Computed values

amorphous In-Ga-Zn oxide (In:Ga:Zn = 3:1:1), In atom (bonded to 5 O; to 6 O without the defect; 2.58 Å from the defect) at an O vacancy holding one H (charge -1; as H on metal; the missing O was bonded to 4 In; nearest metals In at 2.2 Å, In at 2.3 Å, In at 2.5 Å, In at 2.6 Å and Ga at 3.5 Å) by r²SCAN (remark: not checked against measurements; a learned potential made the glass; it may ionize in a larger cell; metals trap two of the electrons, and in HSE06 such forms are almost never as stable as charge +1; without the cell's charged background, about 0.2 eV higher per unit of positive charge; with the core hole its sign may differ) → In 1s BE shift (initial state only) vs. mean In BE of the defect-free film 0.27 eV, initial-state In 1s core-level binding energy shift relative to the same atom in the defect-free structure 0.33 eV
non-crystalline In–Ga–Zn oxide with [In]:[Ga]:[Zn] = 1:4:1, In atom (bonded to 6 O; 3.94 Å from the defect) at an O vacancy holding one H (charge +1; as H on metal; the missing O was bonded to 2 Ga; nearest metals Ga at 1.8 Å, Ga at 2.4 Å, Zn at 2.7 Å, Ga at 2.9 Å and Zn at 3.0 Å) by r²SCAN (remark: such values missed their lab check, which had only other elements; a learned potential made the glass) → C_Q (e²qQ/h) of ¹¹⁵In 258 MHz, quadrupolar asymmetry parameter η_Q 0.82
centrosymmetric orthorhombic (Pbcn) HfO2 with Ca dopants on 6.25% and W dopants on 6.25% of the metal sites, stress-free, one quasi-random Hf28Ca2W2O64 cell by HSE06 on r²SCAN+rVV10 geometries (remark: not checked against measurements) → total energy relative to the ferroelectric orthorhombic phase (Pca21) -20.1 meV per formula unit
gaseous InMe(OMe)2, name: dimethoxo(methyl)indium by G0W0@ωB97X-D3(BJ)//ωB97X-D3(BJ) → electron binding energy of occupied level 1, numbered downward from the highest with degenerate levels taken together 9.7 eV